{"formula": "orthorhombic Cu2GeSe3", "sg": "Imm2", "xc": "r2SCAN+rVV10", "shear modulus μ [GPa]": 29, "Young's modulus [GPa]": 76}
{"formula": "MnPdGe", "sg": "Pnma", "xc": "DFT (r2SCAN)", "shear modulus μ [GPa]": 33, "Young's modulus [GPa]": 90}
{"formula": "PbNb12Se16", "sg": "P-1", "xc": "r2SCAN+rVV10", "shear modulus μ [GPa]": 56, "Young's modulus [GPa]": 138}
{"formula": "LaPd2Ge", "sg": "Pnma", "xc": "DFT (r2SCAN)", "shear modulus μ [GPa]": 30, "Young's modulus [GPa]": 83}